| Crystal | Case | Method | Remark | Stable charge state at the VBM of Si0.5Ge0.5 [e] | q(EF = E_CBM), Si0.5Ge0.5 [e] |
|---|---|---|---|---|---|
| a Ge vacancy near the interface of SiO2 on Si0.5Ge0.5(001) strained to Si | 4.9 Å into the Si0.5Ge0.5 from interface 1, at a site bonded to 2 Ge + 2 Si | r2SCAN | one site in one model; shallow levels aren't counted; the defect moves or rebonds away from this site; its rebonding leaves an atom further out short of a bond | -1 | -2 |